Mg2Cd2ZnHgTe6 [P1]; PBE+D3 (remark: doubtful: it includes the strain energy of another functional's geometry); energy measured from that of the C2 ordering with an unlike-pair fraction of 50%: 0.273 meV/atom
ordered CuGaS1.5Se0.5 [C2], ordered, space group C2, 42% unlike pairs; MS2 (remark: doubtful: it includes the strain energy of another functional's geometry); energy measured from that of the C2 ordering with an unlike-pair fraction of 50%: 2.666 meV/atom